Calculated properties

compound, case, theory, result
α-cristobalite SiO2(101) with single silanols (one OH per surface Si) at 4.9 per nm², "reaction O-V(C5H5)* + H2O → O-V(OH)* + CpH (co-reactant's ligand exchange; following O-H* + VCp2 → O-V(C5H5)* + CpH; the grafted V is bonded to one O and one OH of the surface), 1.63 nm² cell", r2SCAN+rVV10, "ZPE correction to the activation barrier, relative to the adsorbed state -0.14 eV; ZPE correction to the transition state energy, referenced to the separated reactants -0.02 eV; ZPE(adsorbed state before reaction) − ZPE(separated reactants) 0.11 eV; ΔZPE of reaction (separated reactants → separated products) 0.02 eV"
hydrogen-passivated silicon (111) surface, "reaction GeH3SiH3(g) + H* → SiH3* + GeH4(g) (exchange with a surface group; the molecule's Si atom gives one of its own H atoms to the leaving group, and takes the surface's) at a surface Si atom, 1.15 nm² cell", r2SCAN+rVV10, "ZPE correction to the activation energy relative to the adsorbed state -0.05 eV; ZPE correction to the TS energy (relative to separated reactants) -0.04 eV; change in zero-point energy upon adsorption, before any reaction 0.01 eV; ΔZPE (separated reactants → separated products) -0.02 eV"